Simulation summary

At the SCAN level, zinc-blende ZnS [F-43m] shows a calculated lowest direct bandgap of 2.651 eV. Experimentally, it has a band gap of 3.6 eV (β, 0 K).